First-principles data

Calculations on the etch reaction PdCl2(s) + H2O(g) → PdCl(OH)(g) + HCl(g) of bulk PdCl2 in Pnnm with rev-vdW-DF2//r2SCAN+rVV10 (remark: only r2SCAN+rVV10 has a lab check's verdict; another spin state is close in energy) yield an overall energy of reaction per atom etched of 3.48 eV. Calculations on the etch reaction SnF4(s) + 2 PEt3(g) → SnF4(PEt3)2(g) of bulk SnF₄ crystal in I4/mmm with ωB97M-V//r2SCAN+rVV10 (remark: only r2SCAN+rVV10 has a lab check's verdict) yield an overall energy of reaction per atom etched of -0.82 eV. Calculations on the etch reaction ZnCl2(s) + 2 Htfac(g) → Zn(tfac)2(g) + 2 HCl(g) (tfac = trifluoroacetylacetonate) of bulk ZnCl₂ crystal in Pna21 with RPBE//r2SCAN+rVV10 (remark: only r2SCAN+rVV10 has a lab check's verdict) yield an overall energy of reaction per atom etched of 1.09 eV. With HSE06-D3(BJ)//r2SCAN+rVV10, we obtain for the reaction Zn* + 2 F* + Si(CH3)3(OCH3)(g) → ZnF(OCH3)(g) + SiF(CH3)3(g) at the added Zn atom (originally bonded to 5 F) on ZnF₂(110) slab with one more ZnF₂ unit (lateral cell area of 1.65 nm²) (remark: r2SCAN+rVV10 missed its lab check on which materials etch) an overall energy of reaction per atom etched of 2.01 eV. Calculations on the reaction Ti* + 4 F* + 3 HCOOH(g) → Ti vacancy + TiF(HCOO)3(g) + 3 HF(g) at a top Ti atom (originally bonded to 4 O and 2 F) on fluorinated anatase TiO₂(101) carrying 10.3 F/nm² (lateral cell area of 1.16 nm²) with rev-vdW-DF2//r2SCAN+rVV10 (remark: r2SCAN+rVV10 missed its lab check on which materials etch) yield an overall energy of reaction per atom etched of 4.08 eV. With RPBE//r2SCAN+rVV10, we obtain for the reaction Zr* + 4 F* + 2 Hdmae(g) → Zr vacancy + ZrF2(dmae)2(g) + 2 HF(g) (dmae = 2-dimethylaminoethoxide) at a top Zr atom (originally bonded to 6 F; already out on the surface, 6.4 Å from its lattice site) on F-terminated m-ZrO₂(1̄11) (18.0 F nm⁻²) (for a reconstructed variant of the surface, lateral cell area 1.33 nm²) (remark: r2SCAN+rVV10 missed its lab check on which materials etch; the surface has many rebuilt forms, and lower ones may exist; the surface is metastable, as it has a lower form) an overall energy of reaction per atom etched of 1.65 eV. With RPBE//r2SCAN+rVV10, we obtain for the etch reaction HfF4(s) + 2 Hdmae(g) → HfF2(dmae)2(g) + 2 HF(g) (dmae = 2-dimethylaminoethoxide) of bulk HfF₄ crystal in C2/c (remark: only r2SCAN+rVV10 has a lab check's verdict) an overall energy of reaction per atom etched of 1.17 eV. Calculations on the etch reaction Fe(s) + 2 HCl(g) + 2 PMe3(g) → FeCl2(PMe3)2(g) + H2(g) of crystalline Fe in Im-3m with r2SCAN+rVV10 yield an overall energy of reaction per atom etched of -2.21 eV. With RPBE//r2SCAN+rVV10, we obtain for the etch reaction CuCl2(s) + CF3COOH(g) → CuCl(CF3COO)(g) + HCl(g) of bulk CuCl₂ crystal in C2/m (remark: only r2SCAN+rVV10 has a lab check's verdict) an overall energy of reaction per atom etched of 0.84 eV. Calculations on the reaction Zr* + 4 F* + 2 SiI4(g) → Zr vacancy + ZrF2I2(g) + 2 SiFI3(g) at a top Zr atom (originally bonded to 6 F) on (1̄11) surface of β-ZrF₄ (lateral cell area of 1.80 nm²) with ωB97M-V//r2SCAN+rVV10 (remark: r2SCAN+rVV10 missed its lab check on which materials etch) yield an overall energy of reaction per atom etched of 2.30 eV. Calculations on the etch reaction BaF2(s) + 2 CH3OH(g) → Ba(OCH3)2(g) + 2 HF(g) of bulk BaF2 in Fm-3m with rev-vdW-DF2//r2SCAN+rVV10 (remark: only r2SCAN+rVV10 has a lab check's verdict) yield an overall energy of reaction per atom etched of 5.15 eV. Calculations on the reaction Zn* + 2 F* + 2 Hacnac(g) → Zn vacancy + Zn(acnac)2(g) + 2 HF(g) (acnac = 4-iminopent-2-en-2-olate) at a top Zn atom (originally bonded to 4 F and 1 O) on F-terminated wurtzite ZnO(101̄0) with 11.9 F/nm² (lateral cell area of 1.34 nm²) with r2SCAN+rVV10 (remark: this method missed its lab check on which materials etch; the surface is metastable, as it has a lower form) yield an overall energy of reaction per atom etched of 1.79 eV.